Computed values

Tersoff (force field) predicts that monoclinic GeSi13 [Cm, monoclinic] (-0.8% uniaxial strain parallel to [010]) has an energy relative to the unstrained cell of 0.568 meV/atom and a uniaxial stress, positive in tension of -1.108 GPa.

PET-MAD-S 1.6 (machine-learned potential) predicts that In3Ga3P5As [P3m1] (+2% uniaxial strain along [1-100]) has an energy relative to the unstrained cell of 2.887 meV/atom and a uniaxial stress, positive in tension of 1.965 GPa.

MACE-MPA-0 (machine-learned potential) predicts that tetragonal PuIr2Si2 [P4/nmm, tetragonal] (+1.5% uniaxial strain parallel to [110]) (remark: not the ground state) has an energy relative to the unstrained cell of 1.206 meV/atom and a uniaxial stress, positive in tension of 1.474 GPa.

PET-OMAD-S (machine-learned potential) predicts that σ-Ta2Al (+3.6% biaxial strain in (110), no Poisson relaxation) has an energy relative to the unstrained cell of 50.05 meV/atom and a mean in-plane stress, positive in tension of 12.31 GPa.

PET-OMat-S (machine-learned potential) gives tetragonal TaNbZn4Tl2 [P4/mmm, tetragonal] (+1% biaxial strain in (110), no Poisson relaxation) an energy relative to the unstrained cell of 2.654 meV/atom and a mean in-plane stress, positive in tension of 2.276 GPa.

PET-OMat-S (machine-learned potential) gives trigonal Sn5Ge10Pb [P3m1, trigonal] (ε_biax = +1% in the (0001) plane) an energy relative to the unstrained cell of 1.768 meV/atom and a mean in-plane stress, positive in tension of 0.957 GPa.

hybrid DFT (HSE06) gives Hg3ZnSTe3 [R3m] (+5.4% shear strain between [11-20] and [0001]) an energy relative to the unstrained cell of 3.624 meV/atom and a shear stress of 0.678 GPa.

PET-OMat-S (machine-learned potential) predicts that PtTe2 [P-3m1] (-2% biaxial strain in the (0001) plane) has an energy relative to the unstrained cell of 9.029 meV/atom and a mean in-plane stress, positive in tension of -2.736 GPa.